Calculated properties

Compound	System	Theory	Remark	Maximum total electron ionization cross section σ_max [Å²]
gaseous CdI	name: cadmium monoiodide	binary-encounter-Bethe (BEB) theory on G0W0 levels//ωB97X-D3(BJ)	this method missed its lab check	10.8
gaseous OBr2	name: oxygen dibromide	binary-encounter-Bethe (BEB) theory on Hartree-Fock orbitals with an ωB97M-V threshold	this method missed its lab check	8.92